Simulation summary

| crystal | system | theory | remark | result |
|---|---|---|---|---|
| gas-phase dissociation EtPO3H2 → CH3CH2P(O)OH + OH | parent molecule: ethylphosphonic acid | PBE0-D3(BJ)//ωB97X-D3(BJ) | not checked against measurements | bond dissociation energy at 0 K 4.93 eV |
| amorphous HfO2 surface bearing 6.7 OH groups per nm² | reaction O-H* + Hf(OtBu)4 → O-Hf(OtBu)3* + tBuOH (Hf(OtBu)4 = tetrakis(tert-butoxo)hafnium) at a full inhibitor layer of butanethiol (bound by BuSH + OH* → C4H9S* + H2O; 3.3 per nm²), in-plane cell area 1.19 nm², pressure of the gas 10 Pa | transition-state theory on rev-vdW-DF2//r²SCAN+rVV10 | not checked against measurements; a surface atom is drawn up, over an unknown barrier; an unconfirmed saddle; one patch of a glass that a learned potential made; with estimated vibrations | log10 of the reverse rate constant in s⁻¹ (250 °C) 10.4; log10 of the reaction probability per collision (250 °C) -19.6 |
| the reaction CHCHCH* → C2H2* + CH* on Si-terminated NiSi2(111) | - | r²SCAN+rVV10//rev-vdW-DF2 | the same calculation in rev-vdW-DF2 missed its lab check | activation barrier from the adsorbed reactant 2.66 eV |
| gas-phase reaction Rh(C5Me5)(cod) → Rh(C5Me5) + cod | cod: 1,5-cyclooctadiene | ωB97M(2)//PBE0-D3(BJ) | not checked against measurements | bond dissociation enthalpy at 298 K 421.4 kJ/mol |
| gas-phase dissociative electron attachment e⁻ + PMe3 → PMe2⁻ + CH3 | - | CCSD(T)//ωB97X-D3(BJ) | not checked against measurements | thermochemical threshold energy at 0 K 2.48 eV |
| InGaZnO4 in the amorphous state | O atom (neighbours Zn at 1.88 Å (which has 3 O), Zn at 1.98 Å (4 O), Zn at 2.05 Å (4 O), Zn at 2.12 Å (4 O); 2.34 Å from the defect) at an O vacancy (charge +2; the missing O was bonded to 2 In and 2 Zn; nearest metals Zn at 2.2 Å, In at 2.3 Å, In at 2.4 Å, Zn at 2.5 Å and Zn at 3.4 Å), 1 eV smearing, energy calibration from the experimental ZnO peak position | LAK with a full core hole on r²SCAN geometries | not checked against measurements; a learned potential made the glass | peak cross-section of the O K-edge absorption (1st of 3 peaks) 1.11 Mb; peak cross-section of the O K-edge absorption (2nd of 3 peaks) 0.75 Mb; peak cross-section of the O K-edge absorption (3rd of 3 peaks) 0.47 Mb |
| gaseous IrI(CO)3 | name: tricarbonyliodoiridium | ωB97X-D3(BJ) | - | Hirshfeld charge on the Ir atom -0.01 e; Hirshfeld charge on the I atom -0.20 e; least positive Hirshfeld charge on one carbonyl ligand 0.01 e; most positive Hirshfeld charge on one carbonyl ligand 0.10 e |
| amorphous In-Zn mixed oxide with a molar In-to-Zn ratio of 1:1 | Zn atom (bonded to 4 O; 3.76 Å from the defect) at an O vacancy holding one H (charge +1; as H on metal; the missing O was bonded to 2 In and 1 Zn; nearest metals In at 2.0 Å, Zn at 2.1 Å, In at 2.2 Å, In at 3.1 Å and Zn at 3.7 Å) | LAK on r²SCAN geometries | such values missed their lab check; a learned potential made the glass; the sign means little, as η is near 1 | quadrupole coupling C_Q of ⁶⁷Zn 9.0 MHz |